Computed values

Pt at an interstitial site in alpha-gallium(III) oxide (space group R$\bar{3}$c) was studied in r2SCAN meta-GGA, where its Bader charge of the Pt atom in charge state +3 equals 1.11 e, its Bader charge of the Pt atom in charge state +2 equals 0.77 e and its Bader charge of the Pt atom in charge state 0 equals -0.02 e. Pt incorporated on the In sublattice in monoclinic InAl$_7$N$_8$ (space group Cm) (an ordered alloy) was studied in r2SCAN meta-GGA, where its Bader charge of the Pt atom in charge state +3 equals 1.16 e, its Bader charge of the Pt atom in charge state +2 equals 1.00 e, its Bader charge of the Pt atom in charge state 0 equals 0.60 e, its Bader charge of the Pt atom in charge state -1 equals 0.25 e, its Bader charge of the Pt atom in charge state -2 equals -0.17 e and its Bader charge of the Pt atom in charge state -3 equals -0.69 e. Within r2SCAN meta-GGA, interstitial Pt in GaAl7N8 (space group Cm) (an ordered alloy) is found to have a Bader charge of the Pt atom in charge state +4 of 0.64 e, a Bader charge of the Pt atom in charge state +3 of 0.32 e, a Bader charge of the Pt atom in charge state +2 of 0.04 e, a Bader charge of the Pt atom in charge state +1 of -0.27 e, a Bader charge of the Pt atom in charge state 0 of -0.75 e and a Bader charge of the Pt atom in charge state -1 of -0.66 e.